Compound	Symmetry	System	Method	Remark	Result
SrCaCu2Al6	Amm2	-	PET-OMat-S (machine-learned potential)	-	enthalpy of formation -0.29 eV atom⁻¹
V6CuTeSe	P-6	-	GGA-PBEsol	-	enthalpy of formation -0.04 eV atom⁻¹
C15H7Cl2N4O2	P21/c	-	r²SCAN+D3(BJ)	-	shortest O–X distance (X in the first shell) 1.233 Å; largest O–ligand distance in the first coordination shell 1.236 Å
Pb3HgTe4	P4/mmm	pressure: 6 GPa	rMS-RPBEl	doubtful: the average over energy may be far from the value at the Fermi level itself, and can even change the other way	density of states within about 0.2 eV of the Fermi energy 0.298 states/eV per atom
CoPdGe2Si2	R-3m	at the lattice parameters of RuPdGe2Si2	GGA-PBEsol	-	theoretical band gap E_g 0.00 eV
Sn2Si5C6Ge	R3m	pressure: 2.5 GPa	GGA-PBEsol	-	density of states within about 0.4 eV of the Fermi energy 0.107 states/eV per atom
ZrMoGe4	F222	-	GGA-PBEsol	-	density of states within about 0.2 eV of the Fermi energy 0.446 states/eV per atom
FeCoNi5	R3m	-	EAM (force field)	without LO-TO splitting	highest optical phonon frequency at Γ 310 1/cm
Ti6ZnSn	P4/mmm	-0.75% biaxial strain in the (001) plane	PET-MAD-S 1.6 (machine-learned potential)	-	atomic volume 17.0 Å^3/atom
Cs2HgTe2	C2/m	-	GGA-PBEsol	-	mean radius of the first coordination shell around the tellurium site 2.616 Å
Ta3V2CN4	P3m1	-	r²SCAN+SOC	-	atomic volume 10.1 Å^3/atom
Mg3Bi2S2Cl8	C2/m	-	rev-vdW-DF2+U	-	directionally averaged hole effective mass (harmonic mean) 2.230 mₑ
Hf3MoS5Te3	P3m1	-	rev-vdW-DF2	-	enthalpy of formation -1.13 eV atom⁻¹
In8As3Sb5	C222	-	GGA-PBEsol	-	density of states within about 0.4 eV of the Fermi energy 0.420 states/eV per atom
MgScAu4Zn2	R-3m	R-3m ordering, 100% unlike pairs	r²SCAN	-	atomic volume 17.0 Å^3/atom
PdAu5Ag4	Cmmm	-	vdW-DF3-opt2	-	atomic volume 17.0 Å^3/atom